PBEsol on HSE06 geometries run on monoclinic ZrO2 [P21/c], substitutional Se on the O site, charge +3, spin 1/2, on the O site with 3 Zr at a mean 2.09 Å, about C1 symmetry (remark: this charge is never the stable one) finished: total net spin on oxygen atoms = 0.48 electrons, total net spin on selenium atoms = 0.43 electrons, total net spin on zirconium atoms = 0.09 electrons
DD-PBE0 on HSE06 geometries run on zircon-type ZrSiO4, vacancy-P pair (v_Zr–P_Si), charge 0, spin 1/2, about C1 symmetry (remark: this charge is never the stable one) finished: total net spin on oxygen atoms = 1.01 electrons, total net spin on phosphorus atoms = 0.00 electrons, total net spin on silicon atoms = 0.00 electrons, total net spin on zirconium atoms = -0.01 electrons
DD-PBE0 on HSE06 geometries run on cassiterite (SnO2), substitutional Sc on the Sn site, charge +1, spin 1, about C2v symmetry finished: total net spin on oxygen atoms = 2.05 electrons, total net spin on scandium atoms = -0.02 electrons, total net spin on tin atoms = -0.03 electrons
HSE06 run on rutile TiO2 [P42/mnm], Ta on Ti's site, charge 0, spin 1/2, about C2v symmetry (remark: the defect's images may have set the spin's place) finished: total net spin on oxygen atoms = 0.04 electrons, total net spin on tantalum atoms = 0.00 electrons, total net spin on titanium atoms = 0.95 electrons
r²SCAN on HSE06 geometries run on cubic Y2O3 [Ia-3], Zn on Y's site, charge +2, spin 3/2, on the Y site with 6 O at a mean 2.28 Å, about C3 symmetry (remark: a lower, rearranged state exists; the ground state is unsure) finished: total net spin on oxygen atoms = 3.08 electrons, total net spin on yttrium atoms = -0.07 electrons, total net spin on zinc atoms = 0.00 electrons
PBEsol on HSE06 geometries run on tetragonal SrTiO3 [I4/mcm], Os on Ti's site, charge 0, spin 1, about C1 symmetry (remark: some of the distortion may be the host's own) finished: total net spin on oxygen atoms = 0.70 electrons, total net spin on osmium atoms = 1.14 electrons, total net spin on strontium atoms = 0.02 electrons, total net spin on titanium atoms = 0.14 electrons